DFT results

HSE06 on r2SCAN geometries run on ZnTe (F-43m), Cl on Te's site at the Zn core of the 30° Shockley partial, Burgers vector 1/6⟨112⟩, line along ⟨110⟩, glide plane (111), core structure: glide set, unreconstructed, one defect per 17.3 Å of line (remark: not checked against measurements) finished: thermodynamically stable defect charge state at the core, midgap Fermi level = -1 e, most stable charge state in the bulk with the Fermi level at mid-gap = 1 e, Fermi level above the bulk VBM at which the defect in the bulk changes between charge states +1 and -1 = 1.79 eV
HSE06 on r2SCAN geometries run on cubic C (Fd-3m), Na interstitial at the Lomer dislocation, Burgers vector 1/2⟨110⟩, line along ⟨110⟩, glide plane (001), core structure: 5/7 ring, one defect per 10.1 Å of line (remark: not checked against measurements; the crystal between the cell's cores is strongly sheared) finished: thermodynamically stable defect charge state at the core, midgap Fermi level = 0.00 e, most stable charge state in the bulk with the Fermi level at mid-gap = 1 e, (+1/0) transition level above the bulk valence band maximum for the defect at the dislocation core = 1.99 eV, (0/-1) transition level above the bulk valence band maximum for the defect at the dislocation core = 3.04 eV, Fermi level above the bulk VBM at which the defect in the bulk changes between charge states +1 and 0 = 3.85 eV, Fermi level above the bulk VBM at which the defect in the bulk changes between charge states 0 and -1 = 4.44 eV